Calculated properties

Formula & Case & Method & Remark & Shortest bond from adsorbate Al to surface W [Å] & Shortest bond from adsorbate Cl to surface W [Å] & Shortest bond from adsorbate C to surface W [Å] & Largest change in Al–Cl bond distance upon adsorption [Å] & Largest change in Al–C bond distance upon adsorption [Å] & Largest change in C–H bond distance upon adsorption [Å] \\
\hline
dimethylaluminum chloride on clean W(110) & molecularly adsorbed at 0.88 per nm² & r2SCAN+rVV10 & at best metastable, as a reacted form is lower in r2SCAN+rVV10 & 2.74 & 2.53 & 2.51 & 0.217 & 0.101 & 0.016 \\